First-principles data

With HSE06 (partly with r2SCAN force constants) + T-matrix and Boltzmann transport, we obtain for Li_C in 4H-SiC (4H, [Li_C(k)] = 1×10²⁰ cm⁻³, q = -1, Li atom relaxed off-site, akin to an interstitial–vacancy complex, electron–phonon scattering not included) (remark: the same calculation in r2SCAN missed its lab check on dopants that give free carriers; the defect's scattering is probably a little low; from a small supercell, whose images affect the defect strongly) a 300 K lattice thermal conductivity k⊥c of 219 W/(m·K) and a c-axis lattice thermal conductivity κL at 300 K of 194 W/(m·K).